{"compound": "CrVO4-type VPO4", "method": "PBEsol+U", "remark": "without LO-TO splitting", "maximum zone-center phonon frequency (no LO-TO splitting) [1/cm]": 1112}
{"compound": "Ag6 F12 Zn1", "space_group": "#148", "method": "r2SCAN", "remark": "without LO-TO splitting", "maximum zone-center phonon frequency (no LO-TO splitting) [1/cm]": 458}
{"compound": "Zn2SiO4-III", "space_group": "#62", "method": "r2SCAN", "remark": "without LO-TO splitting", "maximum zone-center phonon frequency (no LO-TO splitting) [1/cm]": 1026}
{"compound": "Ba1 Mn1 O6 Sr1 W1", "space_group": "#216", "method": "r2SCAN+U", "remark": "has imaginary modes; without LO-TO splitting", "maximum zone-center phonon frequency (no LO-TO splitting) [1/cm]": 837}
{"compound": "Ag1 Mg1 O6 Pt2", "space_group": "#65", "method": "r2SCAN", "remark": "without LO-TO splitting", "maximum zone-center phonon frequency (no LO-TO splitting) [1/cm]": 697}
{"compound": "N-Nb2O5", "experiment": "Nb2O5 (H, P2/m): highest zone-centre phonon 995 cm⁻¹ (298 K)", "method": "r2SCAN", "remark": "has imaginary modes; without LO-TO splitting", "maximum zone-center phonon frequency (no LO-TO splitting) [1/cm]": 1016}
{"compound": "ordered Ba0.2Sr0.8O", "space_group": "#12", "method": "r2SCAN", "remark": "without LO-TO splitting", "maximum zone-center phonon frequency (no LO-TO splitting) [1/cm]": 411}
{"compound": "Li1 O12 P4 Sm1", "space_group": "#15", "method": "r2SCAN", "remark": "without LO-TO splitting", "maximum zone-center phonon frequency (no LO-TO splitting) [1/cm]": 1320}